Computed values

With r2SCAN, we obtain for Pd4Al3Ge in R3 a net magnetic moment μ of 0.00 μB/atom.
Calculations on Ir2OsO6 in P4_2/mnm with r2SCAN yield a net magnetic moment μ of 0.00 μB/atom.